At the GGA-PBEsol level, La4Lu2O9 (space group P3m1) (remark: without LO-TO splitting) shows a highest optical phonon frequency at Γ of 566 cm^-1.
At the r2SCAN+D4 level, K2NiF4-type dicalcium silicate (space group I4/mmm, #139) shows a static εr of 14.5.
At the LDA level, GaCsSe₂ (space group C2/c, #15) (at 1 gigapascals) shows a calculated min. direct gap of 2.511 eV.
According to r²SCAN, AlIn₂Y₂N₅ (space group R-3m, #166) has a lowest ω_opt(Γ) (< 0 if imaginary) of 77.66 cm^-1.
At the r2SCAN0 level, thallium hexafluoroantimonate (TlSbF₆) (space group R-3m, #166) shows a calculated min. direct gap of 6.866 eV.
At the optB86b-vdW level, HfSn2S5Se (space group Cm) (-3% uniaxial strain along [001]) shows a calculated energy gap of 0.52 eV.
According to RPA@r2SCAN, GaHf₂N (space group P6₃/mmc, #194) has a formation enthalpy of -1.13 eV/atom.
According to PET-MAD-S 1.6 (machine-learned potential), Pt₃Na₂Te₄ (space group Fmmm, #69) (remark: without LO-TO splitting) has a highest optical phonon frequency at Γ of 203 cm^-1.
At the HSE06 level, Ca3SeO6 (space group R-3) shows a formation enthalpy of -2.18 eV/atom.
At the PET-OMAD-S (machine-learned potential) level, Al₅N₃P₂ (space group R-3m, #166) shows a modulus of rigidity (Hill average) of 81.42 GPa, a Hill-averaged Young's modulus of 210.8 GPa, an elastic constant C11 of 236.8 GPa, an elastic constant C12 of 133.1 GPa, an elastic constant C13 of 116.9 GPa and an elastic constant C33 of 349.8 GPa.
According to HSE06, ordered In₀.₇₅Ga₀.₂₅Sb₀.₂₅P₀.₂₅As₀.₅ (space group Cm, #8) has a formation enthalpy of -0.29 eV/atom.
According to r²SCAN, AuRb₂F (space group R-3m, #166) has a unit-cell parameter a of 4.285 Å, a unit cell dimension c of 22.86 Å, a mass density of 5.302 g cm⁻³ and a mean distance to the closest neighbouring atom of 3.016 Å.
At the r2SCANh level, magnesium boron nitride (Mg₃BN₃) (space group P4/mmm, #123) (at 4 gigapascals) shows a calculated min. direct gap of 1.482 eV.
According to HSE06, BAl₄As₄Sb (space group I-4m2, #119) (+1.5% [100]/[001] shear strain) has a lowest ω_opt(Γ) (< 0 if imaginary) of 60.80 cm^-1.
According to HSE06, ordered Sr₀.₅Ca₀.₅O₂ (space group C2, #5) has a mean atomic volume of 14.0 Å³ per atom.
At the LDA level, W6RhNi (space group Pm-3) shows a DOS within ~0.2 eV of EF of 1.081 states/eV per atom.